Computed values

When Mn on Al's site in wurtzite AlN in P63mc (charge +1, spin 3/2, about Cs symmetry, nucleus: N with 1 Mn at 1.87 Å and 3 Al at 1.93 to 1.95 Å, 1.87 Å from the atom with the most spin, mean of 2 alike) is calculated with hybrid DFT (HSE06), the isotropic ¹⁴N hfcc is -3.38 MHz, the nitrogen-14 anisotropic hyperfine parameter (A∥ − a)/2 is -2.57 MHz, the CQ(¹⁴N) is 2.22 MHz, the quadrupolar asymmetry parameter ηQ is 0.20, the site spin magnetisation (Voronoi-cell integration) is -0.085 electrons and the Ns↑ − Ns↓ in the atom's PAW sphere is -0.005 electrons.

We ran hybrid DFT (HSE06) on the complex formed by H at an interstitial site and H at an interstitial site in boron nitride (BN) in F-43m (charge +1, spin 1/2, about C3v symmetry, nucleus: N with 4 B at 1.51 to 1.57 Å, 3.07 Å from the atom with the most spin, mean of 3 alike) (remark: this charge is never the stable one) and found that its isotropic ¹⁴N hfcc is 6.71 MHz, its nitrogen-14 anisotropic hyperfine parameter (A∥ − a)/2 is 0.84 MHz, its site spin magnetisation (Voronoi-cell integration) is 0.013 electrons, its Ns↑ − Ns↓ in the atom's PAW sphere is 0.002 electrons and its local p-channel spin population (PAW-sphere projection) is 0.009 electrons.

When the complex formed by substitutional Hf on the Si site and substitutional Al on the Si site in β-silicon nitride (charge 0, spin 1/2, about Cs symmetry, nucleus: N with 1 Si at 1.72 Å, 1 Al at 1.86 Å and 1 Hf at 2.02 Å, with the most spin) is calculated with hybrid DFT (HSE06), the isotropic ¹⁴N hfcc is 20.0 MHz, the nitrogen-14 anisotropic hyperfine parameter (A∥ − a)/2 is 33.3 MHz, the CQ(¹⁴N) is 5.02 MHz, the quadrupolar asymmetry parameter ηQ is 0.43, the site spin magnetisation (Voronoi-cell integration) is 0.690 electrons and the Ns↑ − Ns↓ in the atom's PAW sphere is 0.016 electrons.

When substitutional Mo on the Ga site in gallium(III) nitride (GaN) (charge +1, spin 1, about C3v symmetry, nucleus: N with 4 Ga at 1.93 to 1.96 Å, 4.49 Å from the atom with the most spin, mean of 6 alike) is calculated with PBEsol on HSE06 geometries, the isotropic ¹⁴N hfcc is 0.66 MHz, the nitrogen-14 anisotropic hyperfine parameter (A∥ − a)/2 is 0.11 MHz, the CQ(¹⁴N) is -0.07 MHz and the site spin magnetisation (Voronoi-cell integration) is 0.003 electrons.